Computed values

crystal; symmetry; system; functional; remark; result
Zn4Hg2S5Se; No. 160; -; r2SCAN meta-GGA; -; ΔEf -0.69 eV atom⁻¹
Ru3As2; No. 164; on the lattice of Ru3P2; optB86b-vdW; -; density of states within about 0.2 eV of the Fermi energy 0.540 states/eV per atom
ordered MgSe0.5Te0.5; No. 123; -; DFT-LDA; -; average volume per atom 22.5 Å³/atom
PtSnS2Te2; No. 10; -2.4% uniaxial strain along [100]; rVV10; doubtful: it relaxed to a cell whose proportions differ from the given one's by over 8%; "density of states within about 0.2 eV of the Fermi energy 0.276 states/eV per atom; strain energy per atom 1.097 meV atom⁻¹; applied uniaxial stress (σ > 0 for tension) -0.543 GPa"
La4NiIn3; Pmm2; -; r2SCAN+rVV10; -; density of states within about 0.2 eV of the Fermi energy 0.876 states/eV per atom
HgCu2O3; No. 166; -; DFT (PBEsol); without LO-TO splitting; ω_max(Γ) 538 1/cm
ordered Mg0.75Hg0.25S; No. 215; +1% biaxial strain in the (110) plane; DFT (PBEsol); -; static relative permittivity 8.9
Pb2AgLiI6; No. 146; -; r2SCAN meta-GGA; without LO-TO splitting; ω_max(Γ) 164 1/cm
SiSTe; No. 166; -1.5% biaxial strain in the (0001) plane; r2SCAN+D3(BJ); -; average volume per atom 22.0 Å³/atom
AuSr2As; No. 160; -; mTASK; -; orientationally averaged effective hole mass (harmonic average) 1.385 m_e
AgRuMo5Ti; No. 25; -; PET-MAD-S 1.6 (machine-learned potential); -; average volume per atom 15.4 Å³/atom
IrTaNb2; No. 131; -; HSE06 hybrid DFT; -; density of states within about 0.2 eV of the Fermi energy 0.306 states/eV per atom
chalcopyrite beryllium silicon nitride; -; -; SOGGA; -; ΔEf -1.35 eV atom⁻¹
ordered Al0.5Ga1.5Te3; No. 1; -; GW (G0W0@HSE06); -; computed bandgap energy 1.22 eV
PtCuAgZn; P4mm; -; DFT (PBEsol); -; Debye temperature from elastic constants 272.9 K
Pb3MgS2Se2; No. 160; -; DFT-LDA; doubtful: the gap is so narrow that the bands may be inverted; CBM effective mass 0.24 m_e